Q: What does PBEsol give for a neutral vacancy on the N sublattice (next to 4 Hf and 2 Y) in Y2HfN3 (No. 139) (supercell size: 30 atoms)?
A: The average DOS within approximately ±0.4 eV of the Fermi level is 0.206 states/eV per atom.

Q: What does r²SCAN give for La4PtZn3 (No. 123)?
A: The average DOS within approximately ±0.4 eV of the Fermi level is 0.831 states/eV per atom.

Task: estimate the r2SCAN+rVV10 result for a neutral V-on-Pd antisite (site 5 of 5) in VPd14Ga (P4/mmm) (32-atom cell).
Answer: average DOS within approximately ±0.4 eV of the Fermi level 0.906 states/eV per atom

Task: estimate the HSE06 result for europium dicarbide (No. 139).
Answer: average DOS within approximately ±0.4 eV of the Fermi level 0.379 states/eV per atom, spin polarization near the Fermi level 82.38 % and largest on-site spin moment 6.676 Bohr magnetons

Q: What does vdW-DF-C09 give for a neutral Se antisite on the S site (site 2 of 3) in TaMoS3Se (No. 160) (supercell size: 24 atoms) (remark: doubtful: the cells may differ in a second way, such as a distortion that only some of them made, so their differences needn't come from the stated change)?
A: The average DOS within approximately ±0.4 eV of the Fermi level is 0.353 states/eV per atom.

Q: What does PBEsol give for V2MoO6 (No. 136)?
A: The average DOS within approximately ±0.4 eV of the Fermi level is 0.597 states/eV per atom.

Q: What does PBEsol give for a neutral vacancy on the Sn sublattice in Mg3Ir2RhSn3 (No. 189) (supercell size: 27 atoms)?
A: The average DOS within approximately ±0.4 eV of the Fermi level is 0.481 states/eV per atom.

Q: What does AM05 give for Au substituting for Pd in PdTe2 (P-3m1) (1 in 9)?
A: The average DOS within approximately ±0.4 eV of the Fermi level is 0.493 states/eV per atom.